DFT results

Within HSE06 (relaxed in HSE06), amorphous InGaZnO4 (quenching rate = 3 K/ps) with one O atom replaced by N (relative to half a molecule each of N2 and O2, electron chemical potential at the CBM, O site originally bonded to Ga at 1.89, 1.89 and 1.92 Å) (remark: a learned potential made the glass; not checked against measurements, and a related check on crystals missed; one site in one model; includes a lasting rearrangement of the glass) is found to have a formation energy in charge state +1 of 5.11 eV and a formation energy in charge state 0 of 4.60 eV.
Interstitial W in As2Se3 in C2/m (with the pure elements as reservoirs) was studied in hybrid DFT (HSE06) (remark: a lower state may be missing; an unsure finite-size correction; a hybrid suits this metal reservoir poorly; not checked against measurements), where its formation energy (charge +5, Fermi level at VBM) equals -0.73 eV.
Within hybrid DFT (HSE06), Ti on Hf's site next to interstitial O in monoclinic HfO2 in P21/c (in its lowest form at each charge) (remark: not checked against measurements) is found to have a thermodynamic transition level ε(0/-2) relative to the valence band maximum at a hydrostatic volumetric strain of -1.5% of 2.393 eV, a thermodynamic transition level ε(0/-2) relative to the valence band maximum at a hydrostatic volumetric strain of +1.5% of 2.406 eV, a (0/-2) charge transition level above the VBM at -2% biaxial strain in the (001) plane of 2.417 eV, a (0/-2) charge transition level above the VBM at +2% biaxial strain in the (001) plane of 2.394 eV, a Fermi level above E_V at which the stable charge state changes between 0 and -2, at -1% strain under uniaxial stress along [100] of 2.404 eV and a Fermi level above E_V at which the stable charge state changes between 0 and -2, at +1% strain under uniaxial stress along [100] of 2.377 eV.
A C atom (bonded to H and 2 C, and to Ru of the surface; one of 4 alike) of intact adsorbed CpH on clean (110)-oriented RuAl surface (surface coverage 1.00 nm⁻²) was studied in r²SCAN+rVV10, where its internuclear distance of the carbon-hydrogen bond equals 1.08 Å, its lower end of the C–C bond-length range equals 1.43 Å, its max. C-C bond distance equals 1.52 Å, its C(adsorbate)-Ru(surface) bond distance equals 2.19 Å and its Δz above the uppermost heavy atom of the adsorbate-free surface equals 2.3 Å.
An O atom (bonded to 3 In and 1 Zn at 1.96 to 2.25 Å) in non-crystalline In–Ga–Zn oxide with [In]:[Ga]:[Zn] = 2:1:1 (quenched structure 1, no defects) was studied in r²SCAN with semicore states (remark: such values missed their lab check; a learned potential made the glass), where its NQCC C_Q for ¹⁷O equals 2.44 MHz.
Within harmonic transition-state theory on rev-vdW-DF2, the decomposition of chemisorbed or physisorbed CHCHCCH to surface-bound CHCHCC and H on Co/Si-terminated CoSi2(110) (remark: this method missed its lab check on barriers) is found to have a log10 of the forward rate constant in s⁻¹ at 200 °C of -3.3, a log10 of the forward rate constant in s⁻¹ at 300 °C of -0.3, a log10 of the forward rate constant in s⁻¹ at 400 °C of 1.8 and a log10 of the reverse rate constant in s⁻¹ at 300 °C, per site at unit coverages of 6.8.
Within DFT (r2SCAN), N on O's site in amorphous In-Ga-Zn oxide (In:Ga:Zn = 2:1:3) (charge -1, as a nitride ion, with N bonded to Zn at 1.95 Å, Zn at 1.97 Å, Ga at 2.07 Å, In at 2.12 Å) (remark: a learned potential made the glass) is found to have an ω_max of the defect (harmonic, host fixed) of 594 cm⁻¹ and an atoms-in-molecules (AIM) charge on that nitrogen atom of -1.54 e.
Within r²SCAN+rVV10, yttrium-doped Hf0.5Zr0.5O2 in the polar Pca2_1 phase, Y on 6.25% of cation sites with compensating V_O on 1.56% of O sites (one Hf15Zr15Y2O63 quasi-random supercell as a single-domain (111) film, equibiaxial strain of 0%, Voigt axes set with 1 on the long axis and 3 on the polarization vector counted from the fluorite structure) is found to have a clamped-ion piezoelectric constant e33 of 0.60 C m⁻², an internal-strain part of the piezoelectric stress constant e33 of -1.95 C m⁻² and a clamped-ion elastic constant C33 of 429 GPa.
Within DFT (PBEsol), Sc-substituted wurtzite GaN (8.33% cation-site substitution) ((0001) monodomain film, in-plane biaxial strain -3%, a single quasi-random Ga44Sc4N48 configuration) (remark: the same calculation in r2SCAN+rVV10 missed its lab check) is found to have a d33,f along the film normal of 1.16 pm/V.
Within ωB97M-V//ωB97X-D3(BJ), the gas-phase dissociation HfCpCl⁻ → HfCp + Cl⁻ (remark: not checked against measurements) is found to have a D(0 K) of 2.53 eV.
Within rev-vdW-DF2, gaseous Sn(C14H22N2) (from the crystal with space group Cmcm, 2 formula units per primitive cell) is found to have a μ of 1.70 D, a minimum harmonic wave number of 37 cm⁻¹ and a d_avg(Sn–N) of 2.100 Å.
The reaction N-H* + MoCl5 → N-MoCl4* + HCl on NH-covered TiN(111) with one group on every site that the next nitrogen layer would occupy (0.93 nm² slab cell, gas phase at 10 Pa) was studied in transition-state theory on r²SCAN+rVV10 (remark: this method missed its lab check on sticking probabilities; a lower path may exist; crowded by its periodic images; the adsorbed molecule is an ion), where its log10 of net reaction events per site per second at 150 °C, disregarding competing reactions equals -4.3, its log10 of net reaction events per site per second at 250 °C, disregarding competing reactions equals -1.2, its log10 of net reaction events per site per second at 350 °C, disregarding competing reactions equals 0.9 and its log10 of net reaction events per site per second at 450 °C, disregarding competing reactions equals 2.4.
Within r²SCAN+rVV10, tetragonal (P42/nmc) Hf0.5Zr0.5O2 with La on 6.25% of the cation sites and compensating vacancies on 1.56% of the O sites (clamped to the polar phase's (001) plane at -1% biaxial strain, in its own lowest orientation, one quasi-random Hf15Zr15La2O63 cell) (remark: the tetragonal cell is distorted, and is tetragonal only on average) is found to have a crystal density of 8.225 g/cc and an effective phonon frequency of the polar modes of 186 cm⁻¹.
Within harmonic transition-state theory on optB88-vdW//rev-vdW-DF2, the reaction SiO* → O* + Si* on Mo/Si-terminated tetragonal MoSi2(110) (remark: the same calculation in rev-vdW-DF2 missed its lab check on barriers) is found to have a log10 of the forward rate constant in s⁻¹ at 200 °C of 9.8, a log10 of the forward rate constant in s⁻¹ at 300 °C of 10.3, a log10 of the forward rate constant in s⁻¹ at 400 °C of 10.7, a log10 of the reverse rate constant in s⁻¹ at 300 °C, per site at unit coverages of 6.2 and a common logarithm of the reaction probability per molecule striking the surface from the gas at 300 °C of 0.0.
Within CCSD(T)//ωB97X-D3(BJ), the electron-impact fragmentation of C2F2 gas into the cation C2F⁺ and the atomic anion F⁻ (parent molecule: difluoroacetylene) (remark: not checked against measurements) is found to have a minimum energy thermochemically required for the reaction at 0 K of 13.21 eV.
Within r²SCAN+rVV10, rock salt Al0.75Sc0.25N with Gd on 16.7% of the cation sites (stress-free, one quasi-random Al28Sc12Gd8N48 cell) (remark: this method missed its lab check) is found to have a relative energy with respect to the wurtzite phase of 192.2 meV per formula unit.